DFT results

compound  case  theory  result
the reaction Me-amd* + NH3* → HMe-amd* + NH2* on Ru(0001)  HMe-amd: N,N'-dimethylacetamidine, Me-amd: N,N'-dimethylacetamidinate  harmonic transition-state theory on RPBE//rev-vdW-DF2  log10 of the forward rate constant in site⁻¹ s⁻¹ at 200 °C and unit coverages 1.3; log10 of the forward rate constant in site⁻¹ s⁻¹ at 300 °C and unit coverages 2.9; log10 of the forward rate constant in site⁻¹ s⁻¹ at 400 °C and unit coverages 4.0; log10 of the reverse rate constant in s⁻¹ at 300 °C, per site at unit coverages 8.7
elementary step PF2O* + * → PF2* + O* on Mo(110)  -  harmonic transition-state theory on RPBE//rev-vdW-DF2  base-10 logarithm of the forward reaction rate constant in s⁻¹ at 200 °C 6.7; base-10 logarithm of the forward reaction rate constant in s⁻¹ at 300 °C 7.9; base-10 logarithm of the forward reaction rate constant in s⁻¹ at 400 °C 8.7; log10 of the reverse rate constant in s⁻¹ at 300 °C, per site at unit coverages 0.0